We ran harmonic transition-state theory on RPBE//rev-vdW-DF2 on the reaction C2H5* → CH3CH* + H* on Si-terminated ZrSi2(021) (axes c < a < b) and found that its log10(k_1/s⁻¹), forward step, T = 200 °C is 2.2, its log10(k_1/s⁻¹), forward step, T = 300 °C is 4.0, its log10(k_1/s⁻¹), forward step, T = 400 °C is 5.4 and its log10(k_rev/s⁻¹) at 300 °C, per site at unit coverages is 6.8.
When the reaction SiOCH(CH2N(CH3)2)(CH3)* → dmap* + Si* on Ni(111) (dmap: 1-dimethylamino-2-propoxide) is calculated with harmonic transition-state theory on r2SCAN+rVV10//rev-vdW-DF2 (remark: the same calculation in rev-vdW-DF2 missed its lab check on barriers), the log10(k_1/s⁻¹), forward step, T = 200 °C is 2.2, the log10(k_1/s⁻¹), forward step, T = 300 °C is 4.0, the log10(k_1/s⁻¹), forward step, T = 400 °C is 5.4 and the log10(k_rev/s⁻¹) at 300 °C, per site at unit coverages is 5.6.
We ran harmonic transition-state theory on r2SCAN+rVV10//rev-vdW-DF2 on SiCl3N(C(CH3)(NCH(CH3)2))(CH(CH3)2)* decomposition to SiCl3* and iPr-amd* on CoSi(100) with Co/Si termination (iPr-amd: N,N'-diisopropylacetamidinate) (remark: the same calculation in rev-vdW-DF2 missed its lab check on barriers; a lower, chelated state may have been missed; only an estimate, as no saddle converged; the slab's lower magnetic state isn't used; further bonds break past the saddle) and found that its log10(k_1/s⁻¹), forward step, T = 200 °C is 3.2, its log10(k_1/s⁻¹), forward step, T = 300 °C is 4.5 and its log10(k_1/s⁻¹), forward step, T = 400 °C is 5.5.
We ran harmonic transition-state theory on r2SCAN+rVV10//rev-vdW-DF2 on the surface step MoH2* + H* → MoH* + H2* on the (321) face of molybdenum (remark: the same calculation in rev-vdW-DF2 missed its lab check on barriers; only an estimate, as no saddle converged) and found that its lg(k_f/s⁻¹) at 200 °C, site-normalised, unit coverages is 1.0, its lg(k_f/s⁻¹) at 300 °C, site-normalised, unit coverages is 3.4, its lg(k_f/s⁻¹) at 400 °C, site-normalised, unit coverages is 5.0 and its log10(k_rev/s⁻¹) at 300 °C, per site at unit coverages is 12.4.
We ran harmonic transition-state theory on RPBE//rev-vdW-DF2 on the splitting of adsorbed SiH2Cl2 into adsorbed SiH2Cl and one chlorine adatom on the silicon-terminated (210) face of HfSi (axis lengths b < c < a) (remark: it probably has a faster way to split) and found that its log10(k_1/s⁻¹), forward step, T = 200 °C is 11.8, its log10(k_1/s⁻¹), forward step, T = 300 °C is 11.9, its log10(k_1/s⁻¹), forward step, T = 400 °C is 12.0, its log10(k_rev/s⁻¹) at 300 °C, per site at unit coverages is 5.8 and its log10 of the fraction of gas-phase collisions with the surface that lead to reaction at 300 °C is -0.2.
When the reaction Ru(C2H5)Cp(CO)2* → RuCp(CO)2* + C2H5* on Ru(0001) precovered with 1.9 (Cp) per nm² (1.59 nm² cell) is calculated with harmonic transition-state theory on RPBE//rev-vdW-DF2 (remark: may be too fast, as any rise to the separated fragments isn't counted; the reactant is unbound in this method, so this means little), the log10(k_1/s⁻¹), forward step, T = 200 °C is 3.0, the log10(k_1/s⁻¹), forward step, T = 300 °C is 4.7 and the log10(k_1/s⁻¹), forward step, T = 400 °C is 5.9.
We ran harmonic transition-state theory on optB88-vdW//rev-vdW-DF2 on the surface step CH3CH* + O* → CH2CH* + OH* on the (110) face of tungsten (remark: the same calculation in rev-vdW-DF2 missed its lab check on barriers) and found that its lg(k_f/s⁻¹) at 200 °C, site-normalised, unit coverages is -1.3, its lg(k_f/s⁻¹) at 300 °C, site-normalised, unit coverages is 1.2, its lg(k_f/s⁻¹) at 400 °C, site-normalised, unit coverages is 3.0 and its log10(k_rev/s⁻¹) at 300 °C, per site at unit coverages is 5.6.
We ran harmonic transition-state theory on RPBE//rev-vdW-DF2 on the reaction CH3C(C)(CH3)NH2* → CH3C(CH3)NH2* + C* on Rh(111) (remark: the barrier may be too low, as DFT didn't follow the whole path) and found that its log10(k_1/s⁻¹), forward step, T = 200 °C is 5.3, its log10(k_1/s⁻¹), forward step, T = 300 °C is 6.9, its log10(k_1/s⁻¹), forward step, T = 400 °C is 8.0 and its log10(k_rev/s⁻¹) at 300 °C, per site at unit coverages is 10.5.